First-principles data

amorphous GaZnO_x (Ga/Zn = 1/5), Zn atom (bonded to 4 O at 1.91 to 2.16 Å) (the higher in coupling of 2 such), defect-free, melt-quenched sample 6 | HSE06 on r2SCAN geometries (remark: such values missed their lab check; a learned potential made the glass; the sign means little, as η is near 1) | quadrupole coupling C_Q of ⁶⁷Zn 30.2 MHz
Sb$_{2}$Te$_{3}$, recoil event initiated on the tellurium sublattice, Bi2Te3-type, 3 Sb nearest neighbours, 140 atoms, 0 K, lattice fixed at r2SCAN+rVV10, PKA launched about 3° off [000-1], 121° away from a bonded neighbour, passing 2.2 Å from the Sb atom lying 4.8 Å ahead, one run with an 10.9 eV PKA | DFT (r2SCAN) (remark: not checked against measurements) | energy stored in the relaxed damage 2.65 eV
OH-terminated amorphous InGaZnO$_{4}$ (6.9 OH nm⁻²), band of the symmetric Si-Cl stretch of Cl bonded to Si (mixed with the skeletal bend at Si bonded to two Cl, O and Si; the 3rd highest in wavenumber of 3 such; one mode per cell) at the reacting site before the step O-H* + O-Si(SiCl3)Cl2* → (O)2Si(SiCl3)Cl* + HCl (earlier: Si2Cl6 binds at O-H and loses Cl as HCl; SiCl3 = trichlorosilyl), 1.2 nm² supercell | rev-vdW-DF2 (remark: not checked against measurements; one small patch, and a learned potential made the glass) | infrared intensity (per cell, field normal to the surface) 9.0 km/mol
a-In–Ga–Zn–O with cation ratio In:Ga:Zn = 1:1:2, O atom (bonded to 1 In and 3 Zn; 3.50 Å from the defect) at an O vacancy holding two H (charge 0; as two H on metals; the missing O was bonded to 2 In and 2 Zn; nearest metals Zn at 1.8 Å, In at 2.2 Å, In at 2.4 Å, Zn at 2.6 Å and Ga at 3.3 Å) | DFT (r2SCAN) (remark: such values missed their lab check; a learned potential made the glass) | quadrupole coupling C_Q of ¹⁷O 3.25 MHz | field-gradient asymmetry η 0.76
amorphous GaZnO_x (Ga/Zn = 5/1), O atom (neighbours Ga at 1.83 Å (which has 5 O), Ga at 1.90 Å (4 O), Zn at 1.99 Å (4 O); 1.79 Å from the defect) at an O vacancy with one H 3.9 Å away (charge -1; as H on metal; the missing O was bonded to 2 Ga and 2 Zn; the metals nearest to the vacant site are Ga at 1.4 Å, Ga at 1.7 Å, Ga at 2.1 Å, Ga at 3.0 Å and Ga at 3.6 Å) | LAK on r2SCAN geometries (remark: such values missed their lab check; a learned potential made the glass; metals trap two of the electrons) | quadrupole coupling C_Q of ¹⁷O 4.45 MHz | field-gradient asymmetry η 0.37
hydroxylated tetragonal SrTiO3(001), SrO-ended, with 3.3 OH that bridge two Sr and 3.3 lattice OH per nm², band of the Ti-O stretch of OH bonded to two Sr and Ti (mixed with the symmetric Sr-O stretch of OH bonded to two Sr and Ti; skeletal bend at OH bonded to two Sr and Ti; 3 modes per cell), 1.2 nm² supercell | rev-vdW-DF2 (remark: not checked against measurements; the real surface's full reconstruction is left out; less sure, as it couples to atoms that were held) | infrared intensity (per cell, field normal to the surface) 1.8 km/mol
Si(100) (2×1) surface with two H per dimer, one on each dimer atom, reaction Si-H* + Fe(iPr-amd)2 → Si-Fe(iPr-amd)* + HiPr-amd (ligand exchange on a hydrogen-ended surface; iPr-amd = N,N'-diisopropylacetamidinato), surface cell area 1.18 nm² | r2SCAN+rVV10 | zero-point correction to the adsorption energy before reaction -0.01 eV | zero-point correction to the reaction energy (from the separated reactants to the separated products) 0.12 eV
amorphous In-Ga oxide (In:Ga = 1:5), O atom (neighbours Ga at 1.86 Å (which has 4 O), Ga at 1.99 Å (4 O), In at 2.09 Å (6 O)), defect-free, quenched sample 3, 1 eV broadening, energy scale calibrated to ZnO's measured peak | r2SCAN with a full core hole (remark: such values missed their lab check; a learned potential made the glass) | onset of the O K-edge absorption (where the cross-section reaches 0.25 Mb) 532.00 eV | centroid of the O K-edge absorption (over 528 to 548 eV) 538.49 eV | peak energy of the O K-edge absorption (1st of 3 peaks) 533.8 eV | peak energy of the O K-edge absorption (2nd of 3 peaks) 539.0 eV | peak energy of the O K-edge absorption (3rd of 3 peaks) 541.3 eV
the reaction AlH2(Me-amd)* → AlH2* + Me-amd* on Al-terminated NiAl(100), Me-amd: N,N'-dimethylacetamidinate | RPBE//rev-vdW-DF2 (remark: this method puts whole depositions too far uphill) | reaction energy (each species adsorbed separately) -0.06 eV
4H-SiC, O on the C site paired with a Si antisite on the C site, 4H polytype, charge +1, spin 1/2, on the hexagonal site of C and the quasi-cubic site of C, about Cs symmetry, nucleus: Si with 4 C at 1.86 to 1.90 Å, 3.1 Å from the atom with the most spin, mean of 2 alike | DD-PBE0 on HSE06 geometries (remark: this charge is never the stable one) | net spin on the atom (in its Voronoi cell) 0.008 electrons
calcium silicide CaSi$_{2}$ (R-3m, rhombohedral), V_Ca-V_Si divacancy | PBEsol + transition-state theory with r2SCAN vibrations (remark: the same calculation in r2SCAN missed its lab check on diffusion in compounds; the path runs obliquely to this direction) | log10 of the defect's own diffusion coefficient in cm²/s at 300 °C (in the basal plane) -7.6
beta-Si3N4 (P63/m), Mg on Si's site next to Si on N's site, charge 0, spin 1/2, on the N site with 3 Si at a mean 1.73 Å, about Cs symmetry, nucleus: Si with 3 N at 1.87 to 1.99 Å, part of the defect, 4.6 Å from the atom with the most spin | PBEsol on HSE06 geometries (remark: the isotropic part lacks core polarization) | isotropic ²⁹Si hyperfine coupling a -0.35 MHz | axial ²⁹Si hyperfine coupling b (A∥ = a + 2b) 0.19 MHz
2×1-reconstructed Ge(001), otherwise Cl-terminated, reaction SnCl4(g) → SnCl3* + Cl* (dissociative adsorption) at the two atoms of one dimer (bare Ge and bare Ge), surface cell area 2.56 nm² | HSE06-D3(BJ)//r2SCAN+rVV10 with a ωB97M-V cluster correction (remark: r2SCAN+rVV10 missed its lab check on barriers) | activation barrier (from the adsorbed state) 0.32 eV | transition-state energy (relative to the separated reactants) -0.51 eV | reverse barrier (from an intermediate) 1.56 eV | overall barrier (largest rise from any state to a later one) 0.32 eV
Nb4N3 (I4/mmm), dissolved Si, rich limits set by the pure elements or spontaneous vacancies, ignoring other compounds | optB86b-vdW on r2SCAN geometries (remark: not checked against measurements) | equilibrium activation energy of diffusion as an interstitial, from its most stable site (Nb-rich) 3.68 eV | equilibrium activation energy of diffusion as an interstitial, from its most stable site (N-rich) 5.47 eV
monoclinic ZrO$_{2}$, vanadium on the Zr site, charge 0, spin 1/2, about C1 symmetry, nucleus: Zr with 7 O at 2.04 to 2.29 Å, 3.15 Å from the atom with the most spin | hybrid DFT (HSE06) (remark: hardly checked against measurements for such a metal; the isotropic part is numerically unsure by about 3 MHz; the isotropic part lacks core polarization) | principal ⁹¹Zr hyperfine value (smallest in size) -13.5 MHz | principal ⁹¹Zr hyperfine value (middle in size) -14.3 MHz | principal ⁹¹Zr hyperfine value (largest in size) -17.1 MHz
cleavage of SiH$_{2}$(NH$_{2}$)-SiH$_{3}$ at its Si-Si bond by the OH⁻ anion in water, as a cluster model for silicon-rich nitride, extra explicit waters: 3, etchant: 1 M, mechanism: associative | r2SCAN-D4/SMD//B3LYP-D4 (remark: this method missed its lab check; the change with temperature is unreliable) | log10 of the Eyring rate per bond in s⁻¹ (80 °C, 1 mol/L of etchant) 6.5
ferroelectric o-phase (Pca21) Hf$_{0.5}$Zr$_{0.5}$O$_{2}$ (001) layer between two grounded Ta (110) contacts, MFM stack with abrupt interfaces, single-domain ordered-alloy FE of 8 cation layers, BCC tantalum strained to the FE lattice, P counted from nonpolar cubic fluorite | PBEsol on r2SCAN+rVV10 geometries (remark: the same calculation in HSE06 missed its lab check) | electron barrier (interface that the polarization points toward) 1.47 eV
t-Hf$_{0.5}$Zr$_{0.5}$O$_{2}$ (100) slab in vacuum (P42/nmc, 8 cation layers), indexed with a = 3.6 Å, b = 3.6 Å, c = 5.2 Å, alternating Hf/Zr layers, coverage of 3 NH$_{3}$ per 37 Å² surface cell on each side | r2SCAN+rVV10 (remark: not checked against measurements) | mean cation Bader charge in cation layer 1 (counted from the surface, mean of both faces) 2.64 e | mean cation Bader charge in cation layer 2 (counted from the surface, mean of both faces) 2.68 e | mean cation Bader charge in cation layer 3 (counted from the surface, mean of both faces) 2.68 e | mean cation Bader charge in cation layer 4 (counted from the surface, mean of both faces) 2.68 e
α-cristobalite SiO$_{2}$(101) with a single-silanol density of 4.9 nm⁻², gain peak (mostly the antisymmetric C-H stretch of CH3 bonded to In) in the infrared difference spectrum (after less before, reacting groups only, field normal to the surface, 20 cm-1 line width) of the step O-SiMe3* + InMe3 → O-InMe2* + SiMe4 (earlier: SiMe3(NMe2) binds at O-H and loses NMe2 as HNMe2), 1.6 nm² supercell | r2SCAN+rVV10 (remark: such values missed their lab check in r2SCAN+rVV10; the product may have lower forms) | harmonic wavenumber 3128 cm-1
molybdenum silicide MoSi$_{2}$ (I4/mmm, tetragonal), interstitial H, H absorbed from H$_{2}$ gas into its preferred site, coordinated to 2 Si and 2 Mo | PBEsol on rescaled r2SCAN geometries (remark: not checked against measurements) | solution energy (without zero-point energy) 0.98 eV | solution energy (with zero-point energy from r2SCAN) 1.07 eV
a-In–Ga–Zn–O with cation ratio In:Ga:Zn = 3:1:1, O atom (bonded to 3 In; 2.80 Å from the defect) at an O vacancy with one H 2.7 Å away (charge -1; as H on metal; the missing O was bonded to 4 In; the metals nearest to the vacant site are In at 1.9 Å, In at 2.3 Å, In at 2.6 Å, In at 2.7 Å and In at 2.8 Å) | DFT (r2SCAN) (remark: such values missed their lab check; a learned potential made the glass; it may ionize in a larger cell; metals trap two of the electrons, and in HSE06 such forms are almost never as stable as charge +1) | quadrupole coupling C_Q of ¹⁷O 5.64 MHz | field-gradient asymmetry η 0.15
PtAl$_{2}$ intermetallic (Fm-3m, cubic), Y diffusion via vacancies, substituting for Al, as a complex with a vacant Al site | DFT (r2SCAN) (remark: this method missed its lab check; may not be converged with the cell's size) | activation energy of diffusion at a fixed vacancy concentration 0.40 eV
am-HfO$_{2}$ with a surface F concentration of 6.7 at./nm², N atom (bonded to 2 C and Hf) of intact adsorbed HfCp(NMe2)3, θ = 0.84 nm⁻² | r2SCAN ΔSCF on r2SCAN+rVV10 geometries (remark: its lab check passed, but had no case like this; one small patch, and a learned potential made the glass; the surface is metastable, as it has a lower form) | core-level N 1s binding energy (from the vacuum level of the adsorbate-free surface, calibrated to one measured line) 403.69 eV
aqueous cleavage of the Si-N bond of Si(OPO(OH)2)(OH)2-NHSiH3 (a cluster model of nitride in phosphoric acid) by H2F3⁻, extra explicit waters: 3, etchant: 1 M, mechanism: associative | LC-ωPBE-D3(BJ)/SMD//B3LYP-D4 (remark: this method missed its lab check; the change with temperature is unreliable; ωB97M-V's Si-N barriers are far below those from measured etch rates) | log10 of the Eyring rate per bond in s⁻¹ (80 °C, 1 mol/L of etchant) 9.5
pristine (010) facet of Pnma NiSi (smallest lattice constant b), F atom (bonded to S, and to Ni of the surface) of intact adsorbed SF4, θ = 0.89 nm⁻² | r2SCAN ΔSCF on r2SCAN+rVV10 geometries (remark: not checked against measurements; the thin slab distorts; the surface is metastable, as it has a lower form; at best metastable, as a reacted form is lower) | core-level F 1s binding-energy shift (relative to F bonded to S in gaseous SF4, 1.66 Å from its heavy neighbour, after adding the adsorbate-free surface's work function) -4.18 eV | initial-state part of the F 1s shift (relative to F bonded to S in gaseous SF4, 1.66 Å from its heavy neighbour, after adding the adsorbate-free surface's work function) -0.70 eV | final-state (screening) part of the F 1s shift (relative to F bonded to S in gaseous SF4, 1.66 Å from its heavy neighbour, after adding the adsorbate-free surface's work function) -3.48 eV
amorphous InGaO_x (In/Ga = 1/1), metal with a share of the trapped electrons at interstitial H (charge -1; with two electrons trapped on metals) | r2SCAN ΔSCF (remark: not checked against measurements; a learned potential made the glass; some sites may ionize in a larger cell; some sites aren't minima in HSE06; most sites include a lasting rearrangement of the glass; most sites are probably less stable than at charge +1) | scatter (1σ) of the core-level In 3d binding-energy shift (over 47 sites where that is In) 0.26 eV
Ti2AlC (P63/mmc), cleavage on the (11-20) plane, MAX-phase structure, cut between atomic planes 1.53 Å apart, with Ti, Al and C outermost on both sides | DFT (r2SCAN) (remark: r2SCAN probably overstates the clean faces' magnetism) | traction (at a rigid opening of 1.4 Å) 20.0 GPa | traction (at a rigid opening of 1.9 Å) 10.8 GPa | traction (at a rigid opening of 2.6 Å) 4.25 GPa | traction (at a rigid opening of 3.6 Å) 1.23 GPa
the reaction IrCp(CO)2* + O* → IrCp(CO)* + CO2* on Ir(111) precovered with 5.0 O per nm², 1.61 nm² cell | rev-vdW-DF2 (remark: this method missed its lab check on clean surfaces' barriers; the clean surface's cell may differ in width; the clean surface's value is doubtful; it binds differently on the clean surface) | energy of the transition state less that on the clean surface, both relative to the gas 1.86 eV
the reaction SiH2I2* → SiH2I* + I* on Si-terminated NbSi2(10-12) precovered with 3.9 N(CH3)2 per nm², 1.53 nm² cell | harmonic transition-state theory on r2SCAN+rVV10//rev-vdW-DF2 (remark: the same calculation in rev-vdW-DF2 missed its lab check on clean surfaces' barriers; an adsorbed state may be short-lived; it may split as it lands; the layer rearranges into a higher form than its reference, and a lower one may exist; only an estimate, as no saddle converged) | log10 of the forward rate constant in s⁻¹ (200 °C) 5.0 | log10 of the forward rate constant in s⁻¹ (300 °C) 6.3 | log10 of the forward rate constant in s⁻¹ (400 °C) 7.2
amorphous Ga-Zn oxide (Ga:Zn = 2:1), O atom (bonded to 3 Ga; 2.82 Å from the defect) at interstitial H (charge -1; as H on metal; nearest metals Ga at 1.6 Å, Ga at 2.0 Å, Ga at 2.5 Å, Ga at 3.1 Å and Zn at 3.4 Å) | HSE06 on r2SCAN geometries (remark: such values missed their lab check; a learned potential made the glass; usually not the lowest form at this charge) | quadrupole coupling C_Q of ¹⁷O 3.68 MHz
regular Si-O bond near the interface of SiO$_{2}$ on the polar faces of GaN, 1.3 Å into the amorphous SiO2 from interface 1, the Ga face, (0001), of GaN against SiO2, total charge 0, reaction: among the atoms of Si-O + HCl, a step that breaks O-H and forms O-H | RPBE (remark: one path at one site in one model; not checked against measurements) | reaction energy (final less initial state) -0.17 eV
the intermediate in the aqueous oxidation of the Si-C bond of Si(OH)F2-CH3 (a cluster model of a low-k organosilicate) by peracetic acid, 3 further explicit waters, etchant at 1 mol/L, multistep oxidation; at this point: adduct | ωB97M-V/SMD//B3LYP-D4 | Si-C Wiberg bond order (bond to the leaving group) 0.75 | intrinsic atomic orbital charge on the central Si 1.81 e | intrinsic atomic orbital charge on the leaving C -0.92 e